First-principles data

formula & symmetry & system & theory & result \\
\hline
Mn2AuC & R-3m & (11-20) surface, 7.2 Å film & DFT (PBEsol) & electron work function 4.5 eV \\
Ge$_3$Te$_4$ & C2/m & - & r2SCAN+SOC & density of states N(E) averaged over approximately E$_F$ ± 0.2 eV 0.384 states/eV per atom \\
InGa$_2$Al$_2$Sb$_5$ & Cm & gallium-site silicon (site 1 of 2), 1 in every 6 substituted & r2SCAN meta-GGA & cell length a 14.61 Å; unit-cell parameter b 4.438 Å; lattice parameter c 10.81 Å; mean distance between the dopant and its 4 nearest neighbours 2.641 Å; ΔV$_{atom}$/V$_{atom}$ 0.856 % \\
barium bismuth oxyborate (BaBiBO$_4$) & C2/m & (110) facet, t$_{film}$ = 9.5 Å & r2SCAN meta-GGA & electron affinity (EA) 2.6 eV \\